Calculated properties

Task: estimate the rev-vdW-DF2 result for the reaction Ru(C2H5)Cp(CO)2* → RuCp(CO)2* + C2H5* on Ru(10-11).
Answer: magnitude of the TS imaginary frequency with the slab atoms held fixed 332 cm⁻¹ and zero-point energy correction to the forward activation energy -0.02 eV

Q: What does rev-vdW-DF2 give for the reaction Ir(chd)* → Ir(cyclo[CH2CHCHCHCHCH])* + H* on Ir(211) (chd: 1,3-cyclohexadiene) (remark: the barrier may be far too high, as the path may not begin at the reactant's lowest pose)?
A: The magnitude of the TS imaginary frequency with the slab atoms held fixed is 469 cm⁻¹, the net Bader charge on the adsorbate in the activated complex is 0.02 e and the zero-point energy correction to the forward activation energy is -0.12 eV.

Task: estimate the rev-vdW-DF2 result for the reaction Rh(cyclo[CCH2CH2CHCHCH2CH2CH])(acac)* → Rh(acac)* + cyclo[CCH2CH2CHCHCH2CH2CH]* on Rh(211) (acac: acetylacetonate).
Answer: magnitude of the TS imaginary frequency with the slab atoms held fixed 106 cm⁻¹, net Bader charge on the adsorbate in the activated complex -0.68 e and zero-point energy correction to the forward activation energy 0.00 eV